Computed values

- ordered Zr1.5Ti0.5FeAl3 in R3m: DFT-PBEsol density 5.154 g/cm³, mean distance to the nearest neighbour 2.667 Å, lattice constant a 5.193 Å, lattice constant c 24.63 Å, mean distance from Zr to its 16 nearest neighbours 3.050 Å, mean distance from Ti to its 16 nearest neighbours 3.035 Å
- CaMg2NAs in P4/mmm: DFT-r2SCAN density 3.454 g/cm³, mean distance to the nearest neighbour 2.345 Å, lattice constant a 4.234 Å, lattice constant c 4.762 Å, mean distance from the As site to its 12 nearest neighbours 3.122 Å
- AgIn2BiI6 in R3: DFT-HSE06 density 5.118 g/cm³, mean distance to the nearest neighbour 3.121 Å, lattice constant a 8.364 Å, lattice constant c 21.02 Å, mean distance from the Ag site to its 6 nearest neighbours 3.072 Å
- Ta2WTi in Fm-3m: DFT-r2SCAN density 14.43 g/cm³, mean distance to the nearest neighbour 2.810 Å, lattice constant a 6.488 Å, mean distance from the Ti site to its 8 nearest neighbours 2.810 Å
- LaTaNbRu3 in I4/mmm: DFT-r2SCAN density 11.04 g/cm³, mean distance to the nearest neighbour 2.734 Å, lattice constant a 4.471 Å, lattice constant c 21.55 Å, mean distance from Nb to its 8 nearest neighbours 2.701 Å, mean distance from Ta to its 8 nearest neighbours 2.701 Å
- MnPd5 in Cmmm: DFT-r2SCAN density 10.92 g/cm³, mean distance to the nearest neighbour 2.744 Å, lattice constant a 3.888 Å, lattice constant b 11.78 Å, lattice constant c 3.899 Å, mean distance from the Mn site to its 12 nearest neighbours 2.751 Å
- Sc3Y2Al2N7 in R-3m: DFT-HSE06 density 4.874 g/cm³, mean distance to the nearest neighbour 2.225 Å, lattice constant a 3.183 Å, lattice constant c 54.14 Å, mean distance from the Y site to its 6 nearest neighbours 2.344 Å
- Ti6In2O in Fm-3m: DFT-r2SCAN density 6.101 g/cm³, mean distance to the nearest neighbour 2.343 Å, lattice constant a 8.340 Å, mean distance from the In site to its 12 nearest neighbours 2.950 Å
- ordered InP0.375As0.5Sb0.125 in Pm: DFT-r2SCAN density 5.271 g/cm³, mean distance to the nearest neighbour 2.601 Å, lattice constant a 7.453 Å, lattice constant b 4.309 Å, lattice constant c 14.28 Å, β of the conventional cell 100.1 °
- MgAu2SnTe4 in I-4: DFT-PBEsol density 6.741 g/cm³, mean distance to the nearest neighbour 2.730 Å, lattice constant a 6.358 Å, lattice constant c 12.77 Å, mean distance from the Au site to its 4 nearest neighbours 2.710 Å
- ordered In0.2Ga0.8N in Imm2: DFT-r2SCAN density 6.350 g/cm³, mean distance to the nearest neighbour 1.963 Å, lattice constant a 3.240 Å, lattice constant b 16.29 Å, lattice constant c 4.594 Å, mean distance from the N site to its 4 nearest neighbours 1.993 Å
- Li2PdCu9 in P-3m1: DFT-PBEsol density 8.164 g/cm³, mean distance to the nearest neighbour 2.526 Å, lattice constant a 5.103 Å, lattice constant c 6.243 Å, mean distance from Pd to its 12 nearest neighbours 2.565 Å, mean distance from Li to its 12 nearest neighbours 2.544 Å
- Ag4ZrTe3S in Cm: DFT-HSE06 density 5.949 g/cm³, mean distance to the nearest neighbour 2.628 Å, lattice constant a 8.992 Å, lattice constant b 9.187 Å, lattice constant c 7.675 Å, β of the conventional cell 124.4 °
- In4AuSb5 in I-4: DFT-r2SCAN density 6.201 g/cm³, mean distance to the nearest neighbour 2.756 Å, mean distance from the Au site to its 4 nearest neighbours 2.672 Å
- Ba3Ga3Ge2SbO14 in P321: DFT-HSE06 density 5.485 g/cm³, mean distance to the nearest neighbour 1.912 Å, lattice constant a 8.633 Å, lattice constant c 5.216 Å, mean distance from the Ba site to its 8 nearest neighbours 2.802 Å
- In4GaN5 in Imm2: DFT-r2SCAN density 6.776 g/cm³, mean distance to the nearest neighbour 2.077 Å, lattice constant a 3.453 Å, lattice constant b 17.36 Å, lattice constant c 4.897 Å, mean distance from the N site to its 4 nearest neighbours 2.123 Å
- ordered In2.5Ga0.5PBi2 in C2: DFT-r2SCAN density 6.551 g/cm³, mean distance to the nearest neighbour 2.636 Å, lattice constant a 14.34 Å, lattice constant b 6.387 Å, lattice constant c 8.988 Å, β of the conventional cell 108.2 °
- NaLiPdF6 in P312: DFT-r2SCAN density 3.715 g/cm³, mean distance to the nearest neighbour 1.971 Å, lattice constant a 5.127 Å, lattice constant c 4.916 Å, mean distance from the Na site to its 6 nearest neighbours 2.297 Å
- LaY3O6 in Cm: DFT-r2SCAN density 5.833 g/cm³, mean distance to the nearest neighbour 2.265 Å, lattice constant a 13.43 Å, lattice constant b 3.678 Å, lattice constant c 6.565 Å, β of the conventional cell 118.2 °
- Ti4RuPtSi4 in C2/m: DFT-r2SCAN density 6.727 g/cm³, mean distance to the nearest neighbour 2.453 Å, lattice constant a 6.378 Å, lattice constant b 7.641 Å, lattice constant c 6.392 Å, β of the conventional cell 108.0 °
- Rb2CdSnBr6 in R3: DFT-PBEsol density 4.274 g/cm³, mean distance to the nearest neighbour 2.903 Å, lattice constant a 7.951 Å, lattice constant c 18.77 Å, mean distance from the Rb site to its 6 nearest neighbours 3.583 Å
- BaCdAsH in P4/nmm: DFT-PBEsol density 6.140 g/cm³, mean distance to the nearest neighbour 2.695 Å, lattice constant a 4.412 Å, lattice constant c 9.049 Å, mean distance from the Cd site to its 4 nearest neighbours 2.775 Å
- YGeTe in P4/nmm: DFT-PBEsol density 6.601 g/cm³, mean distance to the nearest neighbour 2.951 Å, lattice constant a 3.990 Å, lattice constant c 9.139 Å, mean distance from the Y site to its 9 nearest neighbours 3.088 Å
- CaNi2Si in R-3m: DFT-r2SCAN density 4.580 g/cm³, mean distance to the nearest neighbour 2.443 Å, lattice constant a 3.969 Å, lattice constant c 14.79 Å, mean distance from the Si site to its 6 nearest neighbours 2.318 Å